Calculated properties

Task: estimate the r2SCAN+SOC result for a (101) slab of tetragonal Ca$_{4}$InSb (space group P4/mmm) (4.3 Å thick).
Answer: valence band maximum below the vacuum level 2.49 eV

Q: What does PBEsol give for a (100) slab of tetragonal Pb$_{2}$SeTe (space group I4$_{1}$/amd) (15.7 Å thick)?
A: The valence band maximum below the vacuum level is 4.46 eV.

Task: estimate the HISS+SOC result for the (001) surface of LaVO4 (space group I41/a) (5.9 Å film).
Answer: valence band maximum below the vacuum level 8.49 eV

Q: What does WC give for a (11-20) slab of trigonal RbLiPdF$_{6}$ (space group P312) (10.5 Å thick)?
A: The valence band maximum below the vacuum level is 7.36 eV.

Task: estimate the r2SCAN result for a (110) slab of tetragonal Ga$_{2}$SiSe (space group I-42d) (10.0 Å thick).
Answer: valence band maximum below the vacuum level 5.21 eV

Q: What does PBEsol give for a (010) slab of orthorhombic Cu$_{2}$SiS$_{2}$Se (space group Imm2) (5.5 Å thick)?
A: The valence band maximum below the vacuum level is 4.86 eV.

Task: estimate the optB86b-vdW result for an isolated sheet of monoclinic Sb$_{2}$Te$_{5}$ (space group C2/m) (1L).
Answer: valence band maximum below the vacuum level 5.33 eV

Q: What does r2SCAN give for a (001) slab of monoclinic Ba$_{2}$NbN$_{3}$ (space group C2/c) (6.6 Å thick)?
A: The valence band maximum below the vacuum level is 3.52 eV.

Task: estimate the TASK result for a sheet of PH4Br (space group P4/nmm) (1 layer).
Answer: valence band maximum below the vacuum level 6.68 eV

Task: estimate the r2SCAN result for a (10-10) slab of rhombohedral AcOH (space group R-3m) (3.6 Å thick).
Answer: valence band maximum below the vacuum level 4.98 eV

Task: estimate the r2SCAN result for the (11-20) surface of KLi2AsBr6 (space group R-3) (6.7 Å film).
Answer: valence band maximum below the vacuum level 7.10 eV

Task: estimate the r2SCAN+D3(BJ) result for a (11-20) slab of trigonal MgZn$_{2}$N$_{2}$ (space group P-3m1) (6.6 Å thick).
Answer: valence band maximum below the vacuum level 4.59 eV

Q: What does r2SCAN+D3(BJ) give for a (010) slab of orthorhombic K$_{2}$PdF$_{3}$Br (space group Amm2) (14.8 Å thick)?
A: The valence band maximum below the vacuum level is 4.90 eV.

Q: What does HLE16 give for an isolated sheet of plumboselite (Pb$_{3}$SeO$_{5}$) (1L)?
A: The valence band maximum below the vacuum level is 6.43 eV.

Q: What does r2SCAN+rVV10 give for a sheet of PbAt2 (space group R-3m) (2 layers)?
A: The valence band maximum below the vacuum level is 6.00 eV.

Task: estimate the rMS-RPBEl result for a (100) slab of tetragonal Hg$_{2}$SiS$_{4}$ (space group I-42m) (8.7 Å thick).
Answer: valence band maximum below the vacuum level 6.24 eV

Task: estimate the HISS result for the (001) surface of KGaH2 (space group Cmcm) (18.0 Å film).
Answer: valence band maximum below the vacuum level 2.80 eV

Q: What does vdW-DF3-opt1 give for a (11-20) slab of trigonal LaAuZnAs$_{2}$ (space group P3m1) (6.5 Å thick)?
A: The valence band maximum below the vacuum level is 4.22 eV.

Q: What does rev-vdW-DF2 give for an isolated sheet of trigonal ZrP$_{2}$O$_{6}$F$_{2}$ (space group P-3m1) (2-layer)?
A: The valence band maximum below the vacuum level is 8.20 eV.

Task: estimate the PBEsol result for the (010) surface of Cu2CdGeSeTe3 (space group Cm) (8.5 Å film).
Answer: valence band maximum below the vacuum level 4.98 eV

Q: What does HSE12s give for a (010) slab of orthorhombic Li$_{2}$ZrO$_{3}$ (space group Cmmm) (19.0 Å thick)?
A: The valence band maximum below the vacuum level is 7.22 eV.

Q: What does r2SCAN+D3(BJ) give for the (11-20) surface of NaIBr2 (space group P63/mmc) (9.2 Å film)?
A: The valence band maximum below the vacuum level is 6.11 eV.

Q: What does PBEsol give for a (100) slab of orthorhombic MgZn$_{4}$Se$_{4}$Te (space group Imm2) (8.2 Å thick)?
A: The valence band maximum below the vacuum level is 5.44 eV.

Q: What does PBEsol+D3(BJ) give for a (11-20) slab of trigonal SrBeAsH (space group P3m1) (7.9 Å thick)?
A: The valence band maximum below the vacuum level is 4.19 eV.

Q: What does PBEsol+D3(BJ) give for the (010) surface of CdTe (space group Pnma) (9.5 Å film)?
A: The valence band maximum below the vacuum level is 5.05 eV.
Experiment gives CdTe (F-43m) an ionisation energy of 5.8 eV.

Q: What does r2SCAN+SOC give for a (010) slab of monoclinic YWN$_{3}$ (space group C2/m) (5.3 Å thick)?
A: The valence band maximum below the vacuum level is 5.12 eV.

Task: estimate the r2SCAN result for a (11-20) slab of trigonal Cd$_{2}$Hg$_{2}$SSe$_{3}$ (space group P3m1) (6.4 Å thick).
Answer: valence band maximum below the vacuum level 5.98 eV

Task: estimate the PBEsol result for the (010) surface of MgCdZnS3 (space group Imm2) (7.9 Å film).
Answer: valence band maximum below the vacuum level 6.12 eV

Q: What does LDA give for an isolated sheet of rhombohedral CdI$_{2}$ (space group R-3m) (1L)?
A: The valence band maximum below the vacuum level is 6.37 eV.

Task: estimate the HSE06 result for a (010) slab of monoclinic In$_{2}$B$_{2}$PAs$_{3}$ (space group Cm) (3.7 Å thick).
Answer: valence band maximum below the vacuum level 5.69 eV

Task: estimate the LDA result for a (010) slab of monoclinic Ca$_{2}$GaGeAs (space group P2$_{1}$/m) (8.3 Å thick).
Answer: valence band maximum below the vacuum level 3.85 eV

Q: What does PBEsol give for a (11-20) slab of rhombohedral RbAlSbH (space group R3m) (4.4 Å thick)?
A: The valence band maximum below the vacuum level is 3.73 eV.